First-principles data

r²SCAN predicts that ordered Sn0.0625Ge0.1875Si0.75 (#8) has a lattice constant a of 6.797 Å, a lattice constant b of 3.924 Å and a lattice constant c of 25.78 Å.
DFT-LDA gives a neutral S-on-Se antisite (site 1 of 4) in Ge6SSe4Te (P3m1) (36-atom cell, from the pure elements) (remark: doubtful: it includes the strain energy of another functional's geometry) a defect formation energy of -0.26 eV.
GGA-PBEsol gives TiNb5Mo6 (#71) a volume of 16.1 Å³/atom.
SCAN+rVV10 gives NiPd7Cu4Sn4 (#215) (remark: doubtful: it includes the strain energy of another functional's geometry) an energy of mixing from Ni2CuSn and Pd2CuSn in the Fm-3m structure of 10.25 meV/atom.
DFT-LDA predicts that fluorite-type AmO2 has a largest spin moment on one atom of 4.957 μB.
r²SCAN predicts that In4Al7GeAs10Sb2 (Pm) (close pair) has a shortest distance between the two Ge atoms of 4.179 Å.
LAK predicts that Cd3Se2Te (#43) (remark: doubtful: it includes the strain energy of another functional's geometry) has an energy of formation of -0.74 eV/atom.
GGA-PBEsol gives MgIrZn2 (#139) a density of states within about 0.4 eV of the Fermi level of 0.351 states/eV per atom.